DFT results

According to r2SCAN+rVV10, N2O5S3 [P21/c] has a mass per unit volume of 2.44 g/cc, an E_compound − E_competing phases of 207 meV/atom and a cohesive energy of 3.91 eV per atom.
According to r2SCAN meta-GGA, C15b HfNi5 has a mass per unit volume of 10.85 g/cc, an E_compound − E_competing phases of 19 meV/atom, a cohesive energy of 5.25 eV per atom and a N(E_F) of 0.70 per eV per atom.
According to r2SCAN meta-GGA, Er4SiTe3 [Cmmm] has a mass per unit volume of 8.17 g/cc, an E_compound − E_competing phases of 7 meV/atom and a N(E_F) of 0.38 per eV per atom.
According to r2SCAN+D4, Bi2OSe2 [C2/m] has a mass per unit volume of 7.69 g/cc and an E_compound − E_competing phases of 50 meV/atom.
According to r2SCAN meta-GGA, Ba2CuHe2O4Sc [P4/mmm] has a mass per unit volume of 5.26 g/cc, an E_compound − E_competing phases of 216 meV/atom and a cohesive energy of 4.36 eV per atom.
According to r2SCAN+rVV10, Ba3NiO4 [R-3c] has a mass per unit volume of 6.12 g/cc, an E_compound − E_competing phases of 38 meV/atom and a cohesive energy of 5.31 eV per atom.
At the r2SCAN+rVV10 level, AsS3Sc4 [I4/mmm] shows a mass per unit volume of 3.99 g/cc, an E_compound − E_competing phases of 9 meV/atom, a cohesive energy of 5.67 eV per atom and a N(E_F) of 0.44 per eV per atom.
At the r2SCAN meta-GGA level, InGaTe [P21/m] shows a mass per unit volume of 5.86 g/cc, an E_compound − E_competing phases of 112 meV/atom, a cohesive energy of 2.71 eV per atom and a N(E_F) of 0.04 per eV per atom.
At the r2SCAN meta-GGA level, BaCu2Pd3 [P6/mmm] shows a mass per unit volume of 8.91 g/cc, an E_compound − E_competing phases of -2 meV/atom, a cohesive energy of 4.07 eV per atom and a N(E_F) of 0.31 per eV per atom.
At the r2SCAN meta-GGA level, LiNa3O5W [P-1] shows a mass per unit volume of 4.98 g/cc, an E_compound − E_competing phases of -2 meV/atom and a cohesive energy of 4.93 eV per atom.
At the r2SCAN meta-GGA level, O4RuY [Pc] shows a mass per unit volume of 5.85 g/cc, an E_compound − E_competing phases of 60 meV/atom and a cohesive energy of 5.87 eV per atom.
According to r2SCAN meta-GGA, MoO16P4Y3 [P1] has a mass per unit volume of 4.51 g/cc, an E_compound − E_competing phases of 83 meV/atom and a cohesive energy of 6.12 eV per atom.